Computed values

HSE gives a neutral Ge interstitial (Ge_{i}) in orthorhombic Sc3Ge4 [Cmcm] (42-atom cell) a N(E) within ~0.4 eV of E_F of 0.283 states/eV per atom. GGA-PBEsol gives Ta2RhC [R-3m] a N(E) within ~0.4 eV of E_F of 0.546 states/eV per atom.